| formula | symmetry | case | functional | remark | result |
|---|---|---|---|---|---|
| IrIn6 | P4/mmm | +3% biaxial strain in the (110) plane | HSE | doubtful | energy relative to the unstrained cell 8.475 meV/atom |
| Ca3GaO | Pm-3m | +1.6% biaxial strain in the (001) plane, other dimensions held | MACE-MPA-0 (machine-learned potential) | - | energy relative to the unstrained cell 4.048 meV/atom; mean in-plane stress, positive in tension 1.764 GPa |
| CdHgZn2Te4 | Cm | +2% uniaxial strain along [100], other dimensions held | Stillinger-Weber (force field) | - | energy relative to the unstrained cell 3.012 meV/atom; uniaxial stress, positive in tension 1.575 GPa |
| Cs4TlCl5 | I4 | +2.4% uniaxial strain along [100], other dimensions held | DFT-LDA | - | energy relative to the unstrained cell 2.506 meV/atom; uniaxial stress, positive in tension 0.884 GPa |
| C | Fd-3m, No. 227 | +3% biaxial strain in the (110) plane | DFT-LDA | - | energy relative to the unstrained cell 37.72 meV/atom; mean in-plane stress, positive in tension 34.42 GPa |
| As5BGa2In2 | I-4m2, No. 119 | +3% uniaxial strain along [110] | DFT-LDA | - | energy relative to the unstrained cell 4.507 meV/atom; uniaxial stress, positive in tension 2.229 GPa |
| CaAl2Te4 (calcium aluminum telluride) | P4/nbm, No. 125 | +1% biaxial strain in the (001) plane | GGA-PBEsol | - | energy relative to the unstrained cell 1.102 meV/atom; mean in-plane stress, positive in tension 0.571 GPa |
| Hg4Zn2S3Se3 | P3m1 | -0.75% biaxial strain in the (0001) plane | DFT-LDA | - | energy relative to the unstrained cell 0.768 meV/atom; mean in-plane stress, positive in tension -0.679 GPa |
| Ga3AlP4 | R3m | -2.4% uniaxial strain along [0001], other dimensions held | r²SCAN | - | energy relative to the unstrained cell 7.282 meV/atom; uniaxial stress, positive in tension -4.674 GPa |
| GaInPSb | Pmm2, No. 25 | +3% uniaxial strain along [100] | vdW-DF2 | - | energy relative to the unstrained cell 4.054 meV/atom; uniaxial stress, positive in tension 1.382 GPa |
| ecandrewsite (O3TiZn) | - | -1.2% biaxial strain in the (0001) plane | SG4 | - | energy relative to the unstrained cell 4.121 meV/atom; mean in-plane stress, positive in tension -4.927 GPa |
| HfZrO4 (hafnium zirconium oxide) | Pmmn, No. 59 | +2.25% shear strain between [010] and [100] | PET-MAD-S 1.6+D3(BJ) (machine-learned potential) | - | energy relative to the unstrained cell 3.164 meV/atom; shear stress 4.018 GPa |
| CoCs2FS2 | P-3m1, No. 164 | +2.25% uniaxial strain along [0001] | r2SCAN+rVV10 | - | energy relative to the unstrained cell 3.232 meV/atom; uniaxial stress, positive in tension 2.144 GPa |
| Cu2CdSiSTe2Se | Cm | +3.6% shear strain between [100] and [010] | r2SCAN+SOC | - | energy relative to the unstrained cell 1.551 meV/atom; shear stress 0.570 GPa |
| Ba2O6PbPt2Sr | Cm, No. 8 | +1.6% biaxial strain in the (010) plane, other dimensions held | SevenNet-l3i5 (machine-learned potential) | - | energy relative to the unstrained cell 10.16 meV/atom; mean in-plane stress, positive in tension 2.083 GPa |
| GeSi9Sn2 | P3m1, No. 156 | +2.4% uniaxial strain along [0001] | SevenNet-l3i5 (machine-learned potential) | - | energy relative to the unstrained cell 4.014 meV/atom; uniaxial stress, positive in tension 2.315 GPa |
| Cd5Hg2S6Se | Imm2, No. 44 | +1% uniaxial strain along [100] | Stillinger-Weber (force field) | - | energy relative to the unstrained cell 0.708 meV/atom; uniaxial stress, positive in tension 0.885 GPa |
| MgCd3SeTe3 | Pmm2 | -2% uniaxial strain along [010] | r²SCAN | - | energy relative to the unstrained cell 1.749 meV/atom; uniaxial stress, positive in tension -0.854 GPa |
| orthorhombic tridymite (O2Si) | C222_1, No. 20 | +1.6% uniaxial strain along [100] | SCAN+rVV10 | - | energy relative to the unstrained cell 0.133 meV/atom; uniaxial stress, positive in tension 0.640 GPa |
| LiCuGa2Se4 (lithium copper gallium selenide) | I-4, No. 82 | +0.75% uniaxial strain along [110] | GGA-PBEsol | - | energy relative to the unstrained cell 0.242 meV/atom; uniaxial stress, positive in tension 0.468 GPa |
| NaRb2TlF6 (sodium rubidium thallium fluoride) | R-3, No. 148 | -2.25% biaxial strain in the (0001) plane, other dimensions held | PET-OMAD-S (machine-learned potential) | - | energy relative to the unstrained cell 4.922 meV/atom; mean in-plane stress, positive in tension -2.165 GPa |
| AlB3N4 | Pm | -1.5% uniaxial strain along [001], other dimensions held | r2SCAN+rVV10 | - | energy relative to the unstrained cell 2.426 meV/atom; uniaxial stress, positive in tension -6.219 GPa |
| orthorhombic InO4V | - | +2.25% shear strain between [010] and [001] | r²SCAN | - | energy relative to the unstrained cell 1.049 meV/atom; shear stress 1.101 GPa |
| Ga2O3 | R3m | -0.5% biaxial strain in the (0001) plane | BEEF-vdW | - | energy relative to the unstrained cell 0.841 meV/atom; mean in-plane stress, positive in tension -2.210 GPa |
| Ag-Ti compound AgTi4 | I4/mmm, No. 139 | +3% shear strain between [100] and [001] | PET-OMat-S (machine-learned potential) | - | energy relative to the unstrained cell 3.051 meV/atom; shear stress 1.883 GPa |
| InAlP2 | P-4m2 | -1.5% biaxial strain in the (100) plane | r²SCAN | - | energy relative to the unstrained cell 5.171 meV/atom; mean in-plane stress, positive in tension -2.421 GPa |
| CdAl4As4S | R3m | +0.75% biaxial strain in the (0001) plane | r²SCAN | - | energy relative to the unstrained cell 1.200 meV/atom; mean in-plane stress, positive in tension 1.141 GPa |
| chalcopyrite AlCuSe2 | - | +1% biaxial strain in the (100) plane | SevenNet-0 (machine-learned potential) | - | energy relative to the unstrained cell 0.923 meV/atom; mean in-plane stress, positive in tension 0.661 GPa |
| ZrNbAs | I4/mmm | -0.8% biaxial strain in the (001) plane | r²SCAN | doubtful | energy relative to the unstrained cell 2.562 meV/atom |
| YScAlN3 | P3m1 | +0.8% uniaxial strain along [1-100] | r²SCAN | - | energy relative to the unstrained cell 0.561 meV/atom; uniaxial stress, positive in tension 2.103 GPa |
| HfS3 | P21/m | +3.6% shear strain between [100] and [010] | rVV10 | - | energy relative to the unstrained cell 2.850 meV/atom; shear stress 1.210 GPa |
| ZnNbF6 (zinc niobium fluoride) | P312, No. 149 | +0.8% biaxial strain in the (0001) plane | PET-OMAD-S (machine-learned potential) | - | energy relative to the unstrained cell 0.282 meV/atom; mean in-plane stress, positive in tension 0.442 GPa |